| Formula | Space group | System | Theory | Remark | log10 of the vacancy-to-host-atom ratio at which half of the boron is trapped at 100 °C | log10 of the vacancy-to-host-atom ratio at which half of the boron is trapped at 400 °C | log10 of the vacancy-to-host-atom ratio at which half of the boron is trapped at 800 °C |
|---|---|---|---|---|---|---|---|
| Ti₂CN | I4₁/amd | B at a vacancy trap on the C sublattice | RPBE on rescaled r2SCAN geometries | not checked against measurements; the lone vacancy reconstructs, with one N atom moved from its own site to a site of C | -42.3 | -23.1 | -14.2 |